Within r²SCAN, LaIrSi3 (I4mm) is found to have a bulk resistivity at room temperature of 27 μΩ cm.